When the (100) surface of Sc$_5$CO$_5$ in C2/m (9.4 Å film) is calculated with HSE06, the calculated band gap is 0.0 eV.
We ran r²SCAN+D3(BJ)-ATM on Cd$_{\mathrm{Zn}}$ in ZnCu$_3$ in I4/mmm (1 in 9) and found that its substitutional energy is 0.7 eV.
We ran LAK on BaN$_3$Cl in P2$_1$/m and found that its threshold energy for strong absorption (10 per micrometer) is 5.052 eV, its reflectance (589 nm) is 10.14 %, its 589 nm refractive index is 1.934, its extinction coefficient at 589 nm is 0.000, its 193 nm refractive index is 1.442 and its extinction coefficient at 193 nm is 1.390.
We ran HSE06 on a neutral S vacancy (site 4 of 4) in a sheet of Hf3PtS8 (36-atom cell) (remark: doubtful) and found that its IP is 6.8 eV.
When AlCu$_3$ in P3m1 is calculated with r2SCAN, the density of electronic states g(E) within roughly 0.4 eV on either side of the Fermi level is 0.294 states/eV per atom.
When Rh$_3$NbTi$_2$ in P4/mmm is calculated with r2SCAN, the unit-cell parameter a is 2.942 angstrom, the c-axis lattice parameter is 10.42 angstrom, the density is 9.158 g/cm^3, the average nearest-neighbor distance is 2.658 angstrom and the minimum nearest-neighbour distance is 2.603 angstrom.
When CdCl2-type CdBr$_2$ in R$\bar{3}$m is calculated with HSE06@PBE, the calculated min. direct gap is 4.053 eV. In the lab, it shows a band gap of 4.5 eV.
We ran LDA on the (100) surface of Al$_2$GaAuLa in Imm2 (4.3 Å film) (remark: doubtful) and found that its density of electronic states g(E) within roughly 0.2 eV on either side of the Fermi level is 0.614 states/eV per atom.